Computed values

ordered Hg0.25Zn0.75S0.875Se0.125 (space group P3m1) was studied in HSE06@PBE, where its calculated smallest direct gap equals 1.687 eV.